First-principles data

Q: What does DFT (PBE) give for the (10-10) surface of TaNb2N3 (R32) (4.4 Å film)?
A: The E_surf is 2.95 J m-2.

Q: What does DFT (PBEsol) give for a neutral Si vacancy (site 2 of 2) in Si2CGe (Pmc21) (32-atom cell, from the pure elements) (remark: doubtful: it includes the strain energy of another functional's geometry)?
A: The formation energy is 1.62 eV.

Q: What does DFT (PBE) give for the (11-20) surface of In2AlAsSb2 (P3m1) (6.7 Å film)?
A: The average nearest-neighbour interatomic distance is 2.686 angstrom, the vertical distance between the film's topmost and bottommost nuclei is 5.305 angstrom and the minimum nearest-neighbour distance is 2.497 angstrom.

Task: estimate the rVV10 result for substitutional arsenic on the tellurium site (site 3 of 3) in monoclinic ordered MoS0.25SeTe0.75 (Pm) (substituted fraction x = 1/6).
Answer: lattice constant a 5.907 angstrom, b-axis lattice constant 3.411 angstrom, unit-cell edge length c 13.43 angstrom, average of the 3 shortest interatomic distances from the doping site 2.574 angstrom and ΔV_atom/V_atom -1.901 %

Task: estimate the DFT (PBEsol) result for substitutional mercury on the sodium site (site 1 of 2) in rhombohedral ordered Na0.8Li0.2F (R-3m) (substituted fraction x = 1/12).
Answer: lattice constant a 3.234 angstrom, unit-cell edge length c 40.02 angstrom and average of the 6 shortest interatomic distances from the doping site 2.504 angstrom

Q: What does DFT (PBE) give for CoNb3S6 (P6322) (remark: doubtful: it includes the strain energy of another functional's geometry)?
A: The formation energy from the elements is -1.00 eV/atom.

Q: What does HSE06@PBE give for the (11-20) surface of GaAlAs2 (P3m1) (12.0 Å film)?
A: The ionization potential is 5.57 eV.

Q: What does r²SCAN+rVV10 give for YScTa2Ga4As4 (C222)?
A: The calculated band gap is 0.00 eV.

Q: What does DFT (PBEsol) give for the trigonal Cd2MgSeTe2 (11-20) surface (P3m1) (6.7 Å thin film)?
A: The calculated minimum direct energy gap is 1.804 eV.

Task: estimate the r²SCAN+D3(BJ) result for a neutral titanium monovacancy in monoclinic ordered Hf0.5Zr0.25Ti0.25N (C2/m) (32-site supercell).
Answer: mean density of states in a window of roughly ±0.4 eV centred on E_F 0.294 states/eV per atom

Task: estimate the PET-OMat-S+D3(BJ) (machine-learned potential) result for a neutral interstitial hydrogen atom in monoclinic ordered In0.8Ga0.2P0.4As0.6 (Cm) (supercell size: 30 atoms, reference: pure elements).
Answer: formation energy 0.94 eV

Task: estimate the DFT (PBEsol) result for trigonal Be2Si2TaY (P-3m1).
Answer: mean density of states in a window of roughly ±0.2 eV centred on E_F 0.185 states/eV per atom